{"formula": "B5N3P2", "sg": "Imm2", "xc": "PET-MAD-S 1.6 (machine-learned potential)", "Θ_D (elastic) [K]": 1350}